Calculated properties

crystal  system  method  remark  result
thermal ALD of RuSi on Ru/Si-terminated CsCl-type RuSi(110) from Ru(acac)2(CO)2, then SiH2Cl2  doses: 10 Pa for 2 s then 100 Pa for 10 s, with 5 s purges, acac: acetylacetonate  a mean-field microkinetic model on optB88-vdW//rev-vdW-DF2 (worse than guessing on published processes)  this model missed its lab check; the model has no sink for the precursor's carbon, so any that stays limits growth; some by-products' volatility is assumed; saturation is unsure, as dense layers rebuild the surface; no growth of RuSi, with solid SiO2 favoured; that may be false, as this functional puts deposition too far uphill; not yet steady  net growth per cycle of ruthenium at a deposition temperature of 100 °C 0.00 atoms/nm²; net growth per cycle of silicon at a deposition temperature of 100 °C 0.0053 atoms/nm²; net growth per cycle of ruthenium at a deposition temperature of 200 °C 0.00 atoms/nm²; net growth per cycle of silicon at a deposition temperature of 200 °C 0.00 atoms/nm²
thermal ALD of Ru on Ru(0001) from Ru(CO)5, then chd  doses: 10 Pa for 2 s then 100 Pa for 10 s, with 5 s purges, chd: 1,3-cyclohexadiene  a mean-field microkinetic model on rev-vdW-DF2 (worse than guessing on published processes)  this model missed its lab check; the model has no sink for the precursor's carbon, so any that stays limits growth; by-products leave only because the model's crowding weakens their binding; unlimited, CVD-like growth from an endless supply of gas, with solid C favoured  net growth per cycle of ruthenium at a deposition temperature of 100 °C 0.94 atoms/nm²; net growth per cycle of ruthenium at a deposition temperature of 200 °C 300 atoms/nm²; net growth per cycle of ruthenium at a deposition temperature of 300 °C 1600 atoms/nm²